At the TASK level, V_S near the interface of amorphous HfO₂ deposited on monolayer MoS₂ (z = 1.5 Å into the ML MoS₂ from interface 1, site with 3 Mo nearest neighbours) (remark: one site in one model; shallow levels aren't counted; a nearby site is lower; a lower state of another sort isn't counted; a broken-symmetry spin state) shows a q_stable at E_F = E_V(monolayer MoS₂) of 1 e and a charge state with the lowest formation energy for E_F at the CBM of ML MoS₂ of -1 e.